{"formula": "shorted LaNiO₃(001)/BaTiO₃(001)/LaNiO₃(001) MFM stack (tetragonal P4mm ferroelectric, LaO electrode termination)", "case": "tFE = 17 cation layers, TiO₂-terminated, cubic perovskite LaNiO₃ strained to the FE lattice, sharp interfaces, single domain", "xc": "r2SCAN+rVV10", "remark": "not checked against measurements; carriers spilled into the film in r2SCAN+rVV10, so barriers and fields reflect a pinned band edge, not the interface", "normal component of the electric field within the film (negative if directed against the polarisation) [MV/cm]": -2.2}
{"formula": "missing O atom near the interface of amorphous SiO₂ with amorphous InGaZnO₄", "case": "1.3 Å into the amorphous InGaZnO4 from interface 1, total charge +2, reaction: H in the O vacancy + H on a nearby anion → the vacancy + H2", "xc": "HISS", "remark": "one path at one site in one model; not checked against measurements", "forward barrier height [eV]": 0.68, "reverse activation energy [eV]": 0.18, "ΔE = E_final − E_initial [eV]": 0.50}
{"formula": "gaseous WO2Cl2", "case": "p = 10 Pa, p(N₂) = 100 Pa", "xc": "unimolecular rate theory on ωB97M(2)//PBE0-D3(BJ)", "remark": "the same calculation in ωB97M-V missed its lab check on main-group rates", "log10 of the upper-bound overall first-order rate of one-step unimolecular decomposition in s⁻¹ at 100 °C": -45.4, "log10 of the upper-bound overall first-order rate of one-step unimolecular decomposition in s⁻¹ at 200 °C": -32.5, "log10 of the upper-bound overall first-order rate of one-step unimolecular decomposition in s⁻¹ at 300 °C": -24.3, "log10 of the upper-bound overall first-order rate of one-step unimolecular decomposition in s⁻¹ at 400 °C": -18.6}
{"formula": "the gas-phase reaction W(iPr)F5 → WF5 + iPr", "xc": "a collision-limit estimate on r2SCAN-D4//PBE0-D3(BJ)", "remark": "not checked against measurements", "maximum possible log10 k∞ at 200 °C, k∞ in s⁻¹": -0.6, "maximum possible log10 k∞ at 300 °C, k∞ in s⁻¹": 3.1, "maximum possible log10 k∞ at 400 °C, k∞ in s⁻¹": 5.6}
{"formula": "Ru(cyclo[C(CHCH3)CHCHCHCHCH])(chd) adsorbed on Ru(10-11)", "case": "chd: 1,3-cyclohexadiene", "xc": "rev-vdW-DF2", "total net Bader charge summed over the adsorbate atoms [e]": -0.83, "work function change upon adsorption at one adsorbate per 1.59 nm² [eV]": -1.18, "highest harmonic wavenumber of the adsorbate [cm⁻¹]": 3088}
{"formula": "H at the Σ17 (410)[001] symmetric tilt grain boundary in fcc Cu", "case": "segregant areal density 1.26 nm^-2", "xc": "DFT (PBEsol)", "remark": "the same calculation in r2SCAN missed its lab check", "impurity segregation energy at its preferred segregation site, relative to its preferred site in bulk copper (negative if bound) [eV]": -0.26}
{"formula": "the aqueous reaction HF + SiF3(GeH3) → SiF4 + GeH4", "case": "undissociated molecules at 1 mol/L in pure water, no explicit solvent", "xc": "PBE0-D3(BJ)/SMD//B3LYP-D4", "remark": "checked against only a few measurements; the continuum hydrates HF too weakly", "ΔrG(25 °C) [kJ mol⁻¹]": -99.6}
{"formula": "H atom loss from gaseous InH₂Br to form InHBr", "xc": "CCSD(T)//ωB97X-D3(BJ)", "remark": "not checked against measurements", "bond dissociation energy at 0 K [eV]": 2.91}